Computed values

Task: estimate the r²SCAN on r²SCAN+rVV10 geometries result for reacted F2 (split into 2 × F (on Si)) on dried amorphous SiO2 substrate with exposed, strained silicon sites and 1.4 × 10¹⁴ free OH groups per cm² (surface concentration Γ = 0.69 nm⁻²) (remark: one small patch, and a learned potential made the glass; the surface is metastable, as it has a lower form; other products may be lower).
Answer: ΔVL on adsorption with respect to the adsorbate-free substrate 0.34 eV